According to DFT-r2SCAN, GeSiO4 (I-4) has a density ρ of 2.99 g/cc, an energy relative to competing phases of 58 meV atom⁻¹ and an E_coh of 5.65 eV per atom.
At the r2SCAN+rVV10 level, Sr2AlSbO6 (Fm-3m) shows a density ρ of 5.99 g/cc, an energy relative to competing phases of -53 meV atom⁻¹ and an E_coh of 5.62 eV per atom.
According to DFT-r2SCAN, SrInAlTe4 (I222) has a density ρ of 5.00 g/cc, an energy relative to competing phases of 27 meV atom⁻¹ and an E_coh of 3.36 eV per atom.
According to DFT-r2SCAN, Dy3TaO7 (C222_1) has a density ρ of 8.87 g/cc and an energy relative to competing phases of -12 meV atom⁻¹.
At the DFT-r2SCAN level, Fe5Al2Si (I4/mmm) shows a density ρ of 6.17 g/cc, an energy relative to competing phases of 55 meV atom⁻¹, an E_coh of 4.59 eV per atom and a density of states at the Fermi level of 0.58 per eV per atom.
According to DFT-r2SCAN, TiAg15 (P4/mmm) has a density ρ of 9.98 g/cc, an E_coh of 2.94 eV per atom and a density of states at the Fermi level of 0.386 per eV per atom.
According to DFT-r2SCAN, LiCo2Ni5 (P4/mmm) has a density ρ of 8.20 g/cc, an energy relative to competing phases of 42 meV atom⁻¹, an E_coh of 4.26 eV per atom and a density of states at the Fermi level of 0.66 per eV per atom.
According to DFT-r2SCAN, Ti2Zn3Al3 (Pmmm) has a density ρ of 5.20 g/cc, an energy relative to competing phases of -7 meV atom⁻¹, an E_coh of 3.46 eV per atom and a density of states at the Fermi level of 0.35 per eV per atom.
At the DFT-r2SCAN level, Y12Cu5Sb (Immm) shows a density ρ of 5.35 g/cc, an energy relative to competing phases of 32 meV atom⁻¹, an E_coh of 4.24 eV per atom and a density of states at the Fermi level of 0.80 per eV per atom.
At the r2SCAN+rVV10 level, Ta2Te3 (C2/m) shows a density ρ of 9.31 g/cc, an energy relative to competing phases of -22 meV atom⁻¹, an E_coh of 5.19 eV per atom and a density of states at the Fermi level of 0.32 per eV per atom.
According to DFT-r2SCAN, Na2Ag5Zn5 (Pmmm) has a density ρ of 6.88 g/cc, an energy relative to competing phases of 18 meV atom⁻¹, an E_coh of 2.05 eV per atom and a density of states at the Fermi level of 0.33 per eV per atom.
At the r2SCAN+rVV10 level, Ag2S (silver sulphide) (Cmcm) shows a density ρ of 7.07 g/cc, an energy relative to competing phases of -46 meV atom⁻¹ and an E_coh of 3.23 eV per atom. Experiment gives Ag2S (P21/c) a cohesive energy of 3.03 eV per atom (heats of formation). Experiment gives Ag2S (acanthite, P21/c) a density of 7.2 g/cm³.
At the DFT-r2SCAN level, SrScNi (Cmcm) shows a density ρ of 3.92 g/cc, an energy relative to competing phases of 148 meV atom⁻¹, an E_coh of 3.65 eV per atom and a density of states at the Fermi level of 1.00 per eV per atom.
At the r2SCAN+U level, CrSO4·3H2O (Cc) shows a density ρ of 2.41 g/cc and an energy relative to competing phases of 62 meV atom⁻¹.
At the DFT-r2SCAN level, AsS2 (C2/m) shows a density ρ of 3.34 g/cc, an energy relative to competing phases of 75 meV atom⁻¹ and an E_coh of 2.97 eV per atom.
According to DFT-r2SCAN, Zn2ScSbO6 (R3) has a density ρ of 5.86 g/cc, an energy relative to competing phases of 46 meV atom⁻¹ and an E_coh of 4.80 eV per atom.
At the r2SCAN+rVV10 level, Zr3Bi2Te (Cmcm) shows a density ρ of 9.27 g/cc, an energy relative to competing phases of 1 meV atom⁻¹, an E_coh of 4.95 eV per atom and a density of states at the Fermi level of 0.16 per eV per atom.
At the DFT-r2SCAN level, Zr2AuSb3 (P-4m2) shows a density ρ of 8.91 g/cc, an energy relative to competing phases of 21 meV atom⁻¹, an E_coh of 4.36 eV per atom and a density of states at the Fermi level of 0.49 per eV per atom.
At the r2SCAN+rVV10 level, BiInS (C2/m) shows a density ρ of 6.59 g/cc, an energy relative to competing phases of 50 meV atom⁻¹ and an E_coh of 3.18 eV per atom.
According to r2SCAN+rVV10, PtBi2 (platinum dibismuthide) (P31m) has a density ρ of 13.06 g/cc, an energy relative to competing phases of 51 meV atom⁻¹, an E_coh of 3.96 eV per atom and a density of states at the Fermi level of 0.30 per eV per atom. Measurements on PtBi2 (pyrite, Pa-3) find a density of 13.526 g/cm³ (298 K).
According to r2SCAN+rVV10, In17NbSe27 (P1) has a density ρ of 5.94 g/cc, an energy relative to competing phases of 32 meV atom⁻¹, an E_coh of 3.44 eV per atom and a density of states at the Fermi level of 0.09 per eV per atom.
According to DFT-r2SCAN, TaWNi6 (Pmm2) has a density ρ of 12.64 g/cc, an energy relative to competing phases of -2 meV atom⁻¹, an E_coh of 5.69 eV per atom and a density of states at the Fermi level of 0.56 per eV per atom.
At the r2SCAN+rVV10 level, TiGe (Pnma) shows a density ρ of 6.33 g/cc, an energy relative to competing phases of 30 meV atom⁻¹, an E_coh of 5.15 eV per atom and a density of states at the Fermi level of 0.21 per eV per atom. Experiment gives TiGe (orthorhombic, Pmm2) a density of 5.86 g/cm³.
At the DFT-r2SCAN level, W2Ir3B5 (P-6m2) shows a density ρ of 15.23 g/cc, an energy relative to competing phases of 244 meV atom⁻¹, an E_coh of 6.96 eV per atom and a density of states at the Fermi level of 0.54 per eV per atom.